trigonal ordered In0.25Ga0.75Se (P3m1, No. 156) by PBE+D3 => direction-averaged hole mass mh (harmonic mean) 0.178 m0
orthorhombic ordered Mg0.25Zn0.75O (Pmm2, No. 25) by LDA (VWN) (remark: doubtful) => direction-averaged hole mass mh (harmonic mean) 0.575 m0
beta-silicon nitride, +1.5% biaxial strain in the (11-20) plane by PBE+D3(BJ) => direction-averaged hole mass mh (harmonic mean) 0.991 m0, strain energy Es 6.608 meV per atom, half-trace of the in-plane stress tensor (compression negative) 6.580 GPa
HfTiO4 (Cm) by r2SCAN (remark: doubtful) => direction-averaged hole mass mh (harmonic mean) 4.368 m0
Li2VNbO6 (R-3) by r2SCAN (remark: doubtful) => direction-averaged hole mass mh (harmonic mean) 0.793 m0
rhombohedral Ge5Si9 (R3m, No. 160), +1.5% uniaxial strain along [0001], other dimensions held by LDA => direction-averaged hole mass mh (harmonic mean) 0.151 m0, strain energy Es 2.669 meV per atom, applied uniaxial stress (σ > 0 for tension) 2.692 GPa
monoclinic ordered Ga0.5Al0.5P0.75As0.25 (Pm, No. 6), +1.2% biaxial strain in the (100) plane by PBE+D3(BJ) => direction-averaged hole mass mh (harmonic mean) 0.238 m0, strain energy Es 3.431 meV per atom, half-trace of the in-plane stress tensor (compression negative) 2.149 GPa
tetragonal AuReO4 (I41/a, No. 88) by LAK => direction-averaged hole mass mh (harmonic mean) 1.687 m0
monoclinic ordered Cd0.25Mg0.5Zn0.25S0.75Se0.25 (Cm, No. 8), -1.2% biaxial strain in the (001) plane by PBEsol+D3(BJ) => direction-averaged hole mass mh (harmonic mean) 0.479 m0, strain energy Es 1.185 meV per atom, half-trace of the in-plane stress tensor (compression negative) -0.667 GPa
vacancy-ordered double perovskite cesium hexachlorostannate, +0.8% uniaxial strain along [001] by PBEsol (remark: doubtful) => direction-averaged hole mass mh (harmonic mean) 1.668 m0
rhombohedral Li2PTaO6 (R3, No. 146) by LDA (remark: doubtful) => direction-averaged hole mass mh (harmonic mean) 3.485 m0
monoclinic ordered Na3Ta0.5Nb0.5O8 (C2, No. 5) by PBE (remark: doubtful) => direction-averaged hole mass mh (harmonic mean) 5.834 m0
Mg4GeSiO8 (P3m1), +1.6% uniaxial strain along [0001], other dimensions held by PBEsol => direction-averaged hole mass mh (harmonic mean) 3.836 m0, strain energy Es 2.574 meV per atom, applied uniaxial stress (σ > 0 for tension) 5.187 GPa
monoclinic ordered Ta1.5Nb0.5O5 (Pm, No. 6) by PBE => direction-averaged hole mass mh (harmonic mean) 2.075 m0
rhombohedral Mg5Hg2O7 (R-3m, No. 166) by optB88-vdW (remark: doubtful) => direction-averaged hole mass mh (harmonic mean) 1.628 m0
chalcopyrite ZnSiAs2 (I-42d) by PBEsol => direction-averaged hole mass mh (harmonic mean) 0.152 m0
tetragonal K2PbSnF6 (P4/mmm, No. 123) by mBJ => direction-averaged hole mass mh (harmonic mean) 0.365 m0
6H-silicon carbide, +5.4% shear strain between [11-20] and [0001] by GFN1-xTB (tight binding) => direction-averaged hole mass mh (harmonic mean) 0.921 m0, strain energy Es 11.94 meV per atom, τ 6.260 GPa [measured: SiC (6H, P63mc): hole mass 1 m_e (p-type, Hall measurements)]
orthorhombic MgCoO2 (Pmn21, No. 31) by r²SCAN+rVV10 (remark: not the ground state) => direction-averaged hole mass mh (harmonic mean) 3.442 m0, largest local spin magnetic moment μ_spin 2.415 μB
monoclinic ordered Mg0.25Cd0.5Zn0.25Te (Pm, No. 6), at 1.5 GPa by PBEsol => direction-averaged hole mass mh (harmonic mean) 0.230 m0
orthorhombic SiTeO4 (Cmmm, No. 65) by rSCAN => direction-averaged hole mass mh (harmonic mean) 0.496 m0
ferroelectric lithium niobate, -1% uniaxial strain along [1-100] by AM05 => direction-averaged hole mass mh (harmonic mean) 1.777 m0
tetragonal ordered AlAs0.5Sb0.5 (P-4m2, No. 115) by revPBE => direction-averaged hole mass mh (harmonic mean) 0.175 m0, Hill shear modulus 33.26 GPa, Young's modulus E in the Hill approximation 82.90 GPa, elastic stiffness constant C11 104.6 GPa, elastic stiffness constant C12 20.04 GPa
monoclinic LaYSc2O6 (Pm, No. 6), at 4.5 GPa by WC => direction-averaged hole mass mh (harmonic mean) 2.357 m0